First-principles data

1. Ru(0001), with a full layer of H in fcc hollows, surface Ru atom (bonded to 2 H and 9 Ru, and to Hf of the adsorbate; level with the adsorbate-free surface's top heavy atom; one of 2 alike) beside intact adsorbed Hf(NMe2)4, coverage 0.99 per nm²: PBEsol ΔSCF on r2SCAN+rVV10 geometries (remark: its lab check passed, but had no case like this; partly dissociated, with a bond stretched by over 18%; a bond of the surface opens) Ru 3d5/2 core-electron binding energy (CEBE) from E<sub>F</sub> on a scale anchored to one measured line 279.69 eV, Ru 3d5/2 relative binding energy (substrate line set to zero) -0.31 eV
2. clean (110) surface of RuAl, surface Ru atom (bonded to 6 Al and 4 Ru, and to N of the adsorbate; 0.3 Å above the adsorbate-free surface's top heavy atom; one of 2 alike) beside intact adsorbed ZrCp(NMe2)3, θ = 1.00 nm⁻²: r2SCAN ΔSCF on r2SCAN+rVV10 geometries (remark: its lab check passed, but had no case like this; its calibration, in a metal, may not carry over) Ru 3d5/2 core-electron binding energy (CEBE) from E<sub>F</sub> on a scale anchored to one measured line 278.97 eV
3. clean (10-10) surface of AlN, Ru atom (bonded to 5 C, and to 2 N and 2 Al of the surface) of intact adsorbed RuCp2, θ = 1.08 nm⁻²: HSE06 ΔSCF on r2SCAN+rVV10 geometries (remark: its lab check passed, but had no case like this; partly dissociated, with a bond stretched by over 18%; its calibration, in a metal, may not carry over; less sure for a transition metal in a compound) Ru 3d5/2 binding energy (referenced to the vacuum level of the adsorbate-free surface, calibrated to one measured line) 286.30 eV